According to LDA on r2SCAN+rVV10 geometries, (001)-oriented polar orthorhombic Hf0.5Zr0.5O2 (space group Pca2_1) between short-circuited oxygen-terminated RuO2(100) electrodes (8 cation planes thick, ordered alloy, rutile RuO2 strained to fit the film, abrupt single-domain model, polarization counted from cubic fluorite, with 1 O removed for each outermost cation at its top interface, polarized away from the top interface) (remark: not checked against measurements; an electrode reconstructed; an energy is sensitive to spin; the reference film became distorted at an interface; includes any change in the interface's reconstruction) has an energy change from the stoichiometric interface (relative to O2 at 0 K, uncorrected) of 3.20 eV per O removed.